According to rev-vdW-DF2, Ru(dmbd)(CO)3 adsorbed on Ru/Si-terminated CsCl-type RuSi(110) (dmbd: 2,3-dimethylbutadiene) (remark: this method missed its lab check) has an Ead (negative = bound) of -0.80 eV and a formation energy (reference phases: Ru(s), CH4(g), H2O(g), H2(g)) of 10.40 eV.
At the PBEsol ΔSCF on r2SCAN geometries level, the oxygen–germanium complex (O_C–Ge_C) in C in Fd-3m (charge 0, atom: O with 2 C at 1.41 Å and 1 Ge at 1.76 Å, part of the defect) (remark: such values missed their lab check) shows an O 1s core-level binding energy shift relative to interstitial O in charge state 0 of 1.22 eV.
At the r2SCAN-D4//PBE0-D3(BJ) level, the gas-phase reaction Sn(OH) → Sn + OH (remark: not checked against measurements; spin-orbit coupling is treated only roughly) shows a bond dissociation energy at 298 K (as an enthalpy) of 345.9 kJ/mol.
At the HSE06 at r2SCAN's lattice level, the vacancy–phosphorus complex (V_Si–P_Si) in beta-Si3N4 (q = -3, point group Cs) (remark: further local modes may be missing) shows a shortest P–N bond length at the defect of 1.502 angstrom.
According to rev-vdW-DF2, OH adsorbed on Mo(110) with an Cl precoverage of 8.9 nm⁻² (A = 1.12 nm²) (remark: the layer rearranges into a higher form than its reference, and a lower one may exist) has a shortest O–Mo bond length between adsorbate and surface of 2.10 angstrom and an intra-adsorbate O–H bond length of 0.98 angstrom.
According to transition-state theory on optB88-vdW//r2SCAN+rVV10, the reaction O-[C3H9Si]* + HfCl4 → O-HfCl3* + [C3H9Si]Cl at a full inhibitor layer of (dimethylamino)trimethylsilane (bound by SiMe3(NMe2) + H* → SiC3H9* + C2H7N; 2.7 per nm²), less one molecule per cell, on amorphous WO3 with 4.1 OH per nm² (a model of tungsten's native oxide) (1.46 nm² cell, gas at 10 Pa) (remark: not checked against measurements; one patch of a glass that a learned potential made; with estimated vibrations) has a log10(k/s⁻¹) from the adsorbed state at 250 °C of -6.3.
According to r2SCAN-D4//ωB97X-D3(BJ), the gas-phase dissociative electron attachment e⁻ + Fe(chd)(CO)2 → Fe(chd)(CO)⁻ + CO (chd: 1,3-cyclohexadiene) (remark: not checked against measurements; the double hybrid and the other functionals disagree; a ground state's spin is unsure) has a minimum energy thermochemically required for the reaction at 0 K of 0.83 eV.
At the HSE level, H interstitial in amorphous In-Ga-O (In:Ga = 3:1) (model 7 (180 atoms/cell), Fermi level at EC, reservoir ½H2) (remark: a learned potential made the glass; not checked against measurements; the trap may ionise in a larger cell; includes a lasting rearrangement of the glass) shows a defect formation energy at the lowest-energy site (q = -1, OH beside two trapped electrons) of 0.54 eV.
At the RPBE//r2SCAN+rVV10 level, the etch step (*Ge)SiF3 + *Ge-F → *Ge + *Ge + SiF4(g) (SiF4 leaving, with a neighbour's F; once the site has reacted with 2 F2; Ge in place of two of the site's Si neighbours) on F-terminated Si(100)-(2×1), one F per dimer atom (cell area 1.18 nm²) (remark: r2SCAN+rVV10 missed its lab check on desorption) shows a reaction energy including product desorption of -1.47 eV and an E_des of the gaseous product of -0.26 eV.
At the transition-state theory on r2SCAN-D4//PBE0-D3(BJ) level, the gas-phase reaction HfCl3(NiPr2) → HfHCl3 + iPrN=CMe2 (remark: not checked against measurements; the saddle lies below the separated products) shows a log10 k∞ (s⁻¹) at 200 °C of -5.3, a log10 k∞ (s⁻¹) at 300 °C of -2.0 and a log10 k∞ (s⁻¹) at 400 °C of 0.4.
At the RPBE//rev-vdW-DF2 level, the reaction SiCl2OH* → SiCl2* + OH* on Si-terminated hexagonal MoSi2(10-11) (remark: not checked against measurements) shows a reaction energy for separately adsorbed reactants and products of -0.08 eV.
At the HSE06-D3(BJ)//r2SCAN+rVV10 level, the reaction [C2H3O2]* + Mo(C6H6)2 → [C2H3O2]Mo(C6H6)* + C6H6 at a full inhibitor layer of acetic acid (bound by AcOH + OH* → C2H3O2* + H2O; 3.4 per nm²) on amorphous SiO2 film surface with an areal OH density of 4.1/nm² (supercell area of 1.45 nm²) (remark: not checked against measurements; a structure isn't fully relaxed; from a constrained structure, not a true saddle; one patch of a glass that a learned potential made; the slab has a lower form) shows an apparent barrier (transition state vs. separated reactants) of 1.48 eV.